Q: What does r²SCAN give for CuSi3P4 in No. 25?
A: The density is 3.15 g/cm³, the cohesive energy is 4.07 eV/atom and the states at Fermi level is 0.191 per eV per atom.

Q: What does r²SCAN give for In2NbS2 in No. 160?
A: The magnetic moment is 0.00 μB/atom.

Task: estimate the r²SCAN result for Li2Cd3 in No. 127.
Answer: density 6.06 g/cm³, energy above competing phases 66 meV/atom, cohesive energy 1.45 eV/atom and states at Fermi level 0.26 per eV per atom

Q: What does r2SCAN, averaged at 300 K give for AgMgScBr6 in No. 149?
A: The mean hole mass is 1.65 mₑ.

Q: What does r2SCAN+rVV10 give for Tl2Te3Br in Cmcm?
A: The density is 7.13 g/cm³, the energy above competing phases is 43 meV/atom, the cohesive energy is 2.65 eV/atom and the states at Fermi level is 0.28 per eV per atom.

Task: estimate the at 0 K, r2SCAN+rVV10 result for alpha-lithium iodate.
Answer: largest clamped Pockels coefficient r 9.03 pm/V, largest clamped n³r 57.4 pm/V and clamped n³r over the permittivity along the field in the best direction 8.19 pm/V

Task: estimate the r2SCAN+D4 result for GaGeS in No. 166.
Answer: volume 22.2 Å³/atom

Task: estimate the a fit to the RPA's screening (on r2SCAN's bands) result for Cs2Zr3O7 in No. 2.
Answer: inverse range of the screening 1.32 Å⁻¹

Task: estimate the HSE06 result for Na2POS2 in No. 12.
Answer: theoretical band gap 4.25 eV

Q: What does PBEsol, fully quasi-harmonic give for Pd3Tl2S2 in R-3m?
A: The mean linear thermal expansion at 300 K in the full quasi-harmonic approximation by PBEsol is 22.6 10⁻⁶/K.

Q: What does r²SCAN give for CeYbN2 in No. 166?
A: The volume is 15.1 Å³/atom.

Q: What does r2SCAN+rVV10 give for TlAg2AlTe4 in No. 82?
A: The magnetic moment is 0.00 μB/atom.